Simulation summary

| Formula | Symmetry | System | Theory | Remark | Result |
|---|---|---|---|---|---|
| Y2IrNi3Ga4 | P-4m2, no. 115 | - | PBEsol | - | electronic DOS in a window of about ±0.4 eV centered on the Fermi energy 0.611 states/eV per atom |
| Hf4S2Se5Te | Pm | neutral Se vacancy (site 2 of 5), 48-atom cell, from the pure elements | PBEsol | doubtful: it includes the strain energy of another functional's geometry | defect formation energy 3.21 eV |
| Cu2SnSSe2 (110) | Cmc2_1, no. 36 | 17.6 Å thick film | PBEsol | - | CBM depth below vacuum 4.87 eV |
| CaAlSiN3 | P2_1, no. 4 | - | PET-OMAD-S (machine-learned potential) | - | polycrystalline shear modulus in the Voigt-Reuss-Hill approximation 90.80 GPa; Young's modulus E in the Hill approximation 231.3 GPa; Voigt-Reuss-Hill Poisson ratio ν_VRH 0.274; aggregate compressional wave velocity VP 9.473 km s⁻¹; aggregate shear-wave velocity VS 5.285 km s⁻¹; elastic-constant Debye temperature TD 772.2 K |
| Pd5CuIn2 | Pbam, no. 55 | - | r²SCAN+SOC | - | electronic DOS in a window of about ±0.4 eV centered on the Fermi energy 0.349 states/eV per atom |
| RhWO5 | Pmma, no. 51 | - | r²SCAN | - | electronic DOS in a window of about ±0.4 eV centered on the Fermi energy 0.257 states/eV per atom; spin polarization near the Fermi level 14.21 %; maximum local spin moment 0.359 μ_B |
| Pd3Tl2Se2 | R-3m, no. 166 | P replacing Se, site fraction 1/8 | MS-B86bl | - | electronic DOS in a window of about ±0.4 eV centered on the Fermi energy 0.474 states/eV per atom |
| Sc5Co4Cu (110) | P4/mmm, no. 123 | 8.7 Å thick film | HISS | - | work function φ 3.48 eV |
| RuTlOCl4 | - | neutral Cl monovacancy in a sheet, simulation box of 28 atoms | r²SCAN | doubtful | work function φ 6.74 eV |
| Pd5Si | Cmcm | neutral Pd vacancy (next to 2 Si), 36-atom cell, Pd-rich | r²SCAN | - | defect formation energy 1.71 eV |
| In2Te5(II) | C2/c, no. 15 | isolated sheet, layer count 1 | rVV10 | - | electron effective mass 0.43 m_0 |
| Ca2BiS | R-3m | - | PBEsol | - | lowest zone-centre optic mode frequency (negative when imaginary) 87.47 cm⁻¹ |
| NbPtGe | P-6m2, no. 187 | neutral Pt antisite on the Ge site, pure-element reservoirs, 36-atom supercell | LDA | doubtful: it includes the strain energy of another functional's geometry | defect formation energy -0.74 eV |
| Ba5SrLu4O10Te2 | I4mm, no. 107 | - | HSE06 | - | theoretical band gap 3.09 eV |
| WO2 (111) | Fm-3m, no. 225 | 14.1 Å thick film | optB86b-vdW | - | electronic DOS in a window of about ±0.2 eV centered on the Fermi energy 1.337 states/eV per atom |
| CsClF2 | C2/m, no. 12 | Se replacing Cl, site fraction 1/8 | HSE06 | - | theoretical largest gap near EF 2.100 eV; theoretical E_gap (HOMO-LUMO) 1.750 eV; total magnetic moment per cell 1 μ_B; maximum local spin moment 0.352 μ_B |
| Ni4Cu4Zn (001) | I4/mmm, no. 139 | 5.3 Å thick film | r²SCAN | - | electronic DOS in a window of about ±0.2 eV centered on the Fermi energy 1.232 states/eV per atom |
| Fe6Co5Ni (10-10) | P-3m1, no. 164 | 10.3 Å thick film | PBEsol | doubtful: the result may have an error that comes from the set-up or the analysis | maximum local spin moment 2.925 μ_B |
| chalcopyrite CdSiAs2 | I-42d | Sn substituting for Cd, 1 in 8 | LDA | - | maximum local spin moment 0.000 μ_B |
| ZnSb2 (100) | P2_1/c, no. 14 | 9.8 Å thick film | r²SCAN | - | specific surface energy 0.29 J/m² |
| SnGe | Cm, no. 8 | P replacing Ge (next to 2 Ge and 2 Sn), site fraction 1/18 | LDA | - | electronic DOS in a window of about ±0.4 eV centered on the Fermi energy 0.139 states/eV per atom |
| Hf2TaSSe5 | - | neutral Se monovacancy (site 1 of 5) in a sheet, pure-element reservoirs, 27-atom supercell | r²SCAN+D3(BJ)+SOC | doubtful: it includes the strain energy of another functional's geometry | defect formation energy 3.28 eV |
| SrSiV2O8 | P-3, no. 147 | - | r²SCAN | doubtful | electron effective mass 3.71 m_0 |
| In4N3As (11-20) | P3m1, no. 156 | 7.3 Å thick film | N12 | - | theoretical band gap 0.26 eV |